Calculated properties

## GaAl2N3 (space group P63mc), +1% biaxial strain in the (0001) plane, other dimensions held
PET-OMat-S (machine-learned potential) results
ΔE vs. the undeformed cell: 3.191 meV atom⁻¹
average in-plane normal stress (+ tensile, − compressive): 4.547 GPa

## InAl3P2Sb2 (space group Cm, monoclinic), +2% biaxial strain in the (001) plane
r2SCAN+SOC results
ΔE vs. the undeformed cell: 7.374 meV atom⁻¹
average in-plane normal stress (+ tensile, − compressive): 2.244 GPa

## ReB2-type RuB2, +2% uniaxial strain along [0001]
rev-vdW-DF2 results
remark: doubtful
ΔE vs. the undeformed cell: 7.788 meV atom⁻¹

## BaSrCdAs2 (space group Cmc21), -1% biaxial strain in the (001) plane
PET-OMat-S (machine-learned potential) results
ΔE vs. the undeformed cell: 1.467 meV atom⁻¹
average in-plane normal stress (+ tensile, − compressive): -0.774 GPa

## K2BeGeTe4 (space group I-4), +1% biaxial strain in the (001) plane
GGA-PBEsol results
ΔE vs. the undeformed cell: 0.907 meV atom⁻¹
average in-plane normal stress (+ tensile, − compressive): 0.442 GPa

## In2SbGaAlAs5 (space group Cm, monoclinic), +3% uniaxial strain along [001]
GGA-PBEsol results
ΔE vs. the undeformed cell: 3.785 meV atom⁻¹
applied uniaxial stress (σ > 0 for tension): 1.596 GPa

## Ba2Cu2Cd2S5 (space group C2/m, monoclinic), +2% uniaxial strain along [001]
GGA-PBEsol results
ΔE vs. the undeformed cell: 1.481 meV atom⁻¹
applied uniaxial stress (σ > 0 for tension): 0.998 GPa

## Al2NP (space group P3m1, trigonal), +1% biaxial strain in the (0001) plane
BLYP results
ΔE vs. the undeformed cell: 1.988 meV atom⁻¹
average in-plane normal stress (+ tensile, − compressive): 1.960 GPa

## ordered Sn0.125Si0.875 (space group Cm, monoclinic), -1.6% biaxial strain in the (001) plane
PET-OMat-S (machine-learned potential) results
ΔE vs. the undeformed cell: 5.696 meV atom⁻¹
average in-plane normal stress (+ tensile, − compressive): -2.593 GPa

## AlPbO3 (space group P-31m, trigonal), +0.5% uniaxial strain along [11-20]
r²SCAN results
ΔE vs. the undeformed cell: 0.200 meV atom⁻¹
applied uniaxial stress (σ > 0 for tension): 0.864 GPa

## MgCdSTe (space group P3m1, trigonal), +0.5% uniaxial strain along [0001]
GGA-PBEsol results
ΔE vs. the undeformed cell: 0.113 meV atom⁻¹
applied uniaxial stress (σ > 0 for tension): 0.277 GPa

## WMoS3Se (space group P3m1), +2.4% uniaxial strain along [0001]
r2SCAN+D3(BJ) results
ΔE vs. the undeformed cell: 1.335 meV atom⁻¹
applied uniaxial stress (σ > 0 for tension): 1.061 GPa

## RbPtO6Cl (space group P312), -1% uniaxial strain along [0001]
GGA-PBEsol results
ΔE vs. the undeformed cell: 0.288 meV atom⁻¹
applied uniaxial stress (σ > 0 for tension): -0.628 GPa

## τ-MnAl (space group P4/mmm), -2.4% biaxial strain in the (110) plane
HSE03 results
remark: doubtful
ΔE vs. the undeformed cell: 11.23 meV atom⁻¹
average in-plane normal stress (+ tensile, − compressive): -4.919 GPa

## Ba3As2P4N8O6 (space group P-1, triclinic), -2.4% uniaxial strain along [001]
GGA-PBEsol results
ΔE vs. the undeformed cell: 3.678 meV atom⁻¹
applied uniaxial stress (σ > 0 for tension): -3.608 GPa

## AgZnPO4 (space group I-4, tetragonal), -1.6% biaxial strain in the (001) plane
MS0 results
ΔE vs. the undeformed cell: 1.429 meV atom⁻¹
average in-plane normal stress (+ tensile, − compressive): -0.740 GPa